DFT (r2SCAN) run on BeSiSbP in Cc finished: ΔEf = -0.2 eV/atom
DFT (r2SCAN) run on ordered Hg0.8Zn0.2S in R3m finished: ΔEf = -0.3 eV/atom
r2SCAN+rVV10 run on CsTlO2 in R-3m finished: calculated minimum vertical gap between the valence and conduction bands = 1.63 eV
linear response in r2SCAN run on Sc6SiSe5 in C2/m finished: λ = 0.30
r2SCAN+D4 run on gray As in R-3m finished: ΔEf = 0.0 eV/atom [expt.: As (yellow): formation enthalpy 14.6 kJ/mol (relative to grey arsenic)]
DFT (r2SCAN) run on Sb3Te2(01-15) in R-3m finished: vacuum work function = 4.7 eV
DFT (r2SCAN) run on barium digermanate (BaGe2O5) in C2/c finished: electron density-of-states effective mass = 0.46 m₀, density of states effective mass of holes mdh = 6.03 m₀, minimum CB to CB+1 separation ΔE_min around the CBM = 0.57 eV, smallest principal value of the conduction-band effective mass tensor = 0.46 m₀, heaviest principal electron mass = 0.49 m₀, absolute CBM offset between spin channels = 0.00 eV
r2SCAN+U run on α-potassium gadolinium tungstate finished: bulk elastic modulus = 101 GPa
hybrid DFT (HSE06) run on Ag2ZnSiTe2S2 in C2 finished: calculated minimum vertical gap between the valence and conduction bands = 1.64 eV, density ρ = 5.18 g/cm³, ΔE vs. competing phases = 98 meV/atom
DFT (r2SCAN) run on Zr6Tc5Pt in Immm finished: ΔEf = -0.6 eV/atom
DFT (r2SCAN) run on Co4Ru3(105) in I4/mmm finished: surface energy per unit area = 2.4 J/m2
Boltzmann equation in the hybrid HSE06 run on Cu2CdGeSeS3 in Cm, temperature: 300 finished: average lattice thermal conductivity at 300 K from the Boltzmann transport equation (HSE06) = 4.41 W/mK, lattice thermal conductivity along the least conductive direction at 300 K (BTE, HSE06) = 3.73 W/mK, HSE06 Boltzmann-transport lattice thermal conductivity anisotropy (highest/lowest direction) at 300 K = 1.32, mean ratio of phonon linewidth to phonon frequency at 300 K from the Boltzmann equation with HSE06 force constants = 3.18 %, wave-like tunneling fraction of κL at 300 K from the Boltzmann transport equation with HSE06 = 2.66 %
hybrid DFT (HSE06) run on ZnInAsSe in R3m finished: BTE-calculated κ_latt in the direction of easiest heat flow at 300 K (DFT-HSE06) = 9.79 W/mK
DFT (r2SCAN) run on Sc4Pd2In5 in Pbam, spin-unpolarized finished: density ρ = 6.89 g/cm³, cohesive energy Ec = 3.94 eV/atom, DOS(EF) = 0.564 per eV per atom
HSEsol run on CdBe4Te5 in I-4 finished: calculated VBM–CBM gap = 2.7 eV
r2SCAN+rVV10 with the gap of HSE06, with independent particles run on zinc polonide (ZnPo) in F-43m finished: film k at 365 nm = 1.51, refractive index n of the film at 365 nm = 3.01
hybrid DFT (HSE06) run on Sr2Ta2O7 in C2/m finished: calculated VBM–CBM gap = 6.1 eV [expt.: Sr2Ta2O7 (Cmcm): band gap 4.5 eV]
Boltzmann equation in r2SCAN+rVV10 run on CaAs2P in P-1, temperature: 300 (remark: without scattering by electrons) finished: average κ_lat (r2SCAN+vdW, 300 K) = 3.13 W/mK, lowest principal lattice thermal conductivity at 300 K from the phonon Boltzmann equation with r2SCAN force constants = 2.10 W/mK, ratio of largest to smallest principal lattice thermal conductivity at 300 K from the phonon Boltzmann equation at the r²SCAN level = 2.27
r2SCAN+rVV10, with HSE06's ε∞ run on Zn3Mn9O16 in P-4m2 finished: ε(0) = 11
DFT (r2SCAN) run on Sc5GeSe5(101) in C2/m finished: vacuum work function = 3.8 eV
Boltzmann equation in PET-MAD, on a structure that the potential relaxed and DFT didn't run on Mg2ZnP2 in P3m1, temperature: 300 finished: MLIP-BTE fraction of phonon thermal conductivity arising from intermode tunneling at 300 K = 9.55 %, four-phonon scattering fraction for heat-carrying phonons at 300 K (BTE, MLIP) = 10.4 %, thermal-conductivity-weighted median phonon mean free path at 300 K from the BTE with a machine-learning interatomic potential = 12.7 nm, 300 K lattice thermal conductivity (LTC) along a from the Peierls–Boltzmann equation using a machine-learned potential = 2.48 W/mK, κL along b at 300 K (BTE, MLIP) = 2.48 W/mK, lattice contribution to the c-axis thermal conductivity at 300 K from Boltzmann transport theory with a machine learning potential (MLP) = 1.60 W/mK
derived from AMSET without the carriers' screening of phonons (r2SCAN's bands fitted to HSE06's, with spin-orbit coupling), and from the phonons' Boltzmann equation (r2SCAN+rVV10) run on CuAlTeS in Cc finished: peak n-type ZT at 600 K with the lattice thermal conductivity scaled from 300 K = 0.387
DFT (r2SCAN) run on magnesium pyroborate (Mg2B2O5) in P21/c finished: modulus of rigidity = 66 GPa, E-modulus = 168 GPa [expt.: Mg2B2O5 (phase not stated): Young's modulus 264.6 GPa (single crystal, whisker, along its axis)]
r2SCAN+U run on Sr2MnZrO6 in Fm-3m finished: volume per atom = 12 Å^3/atom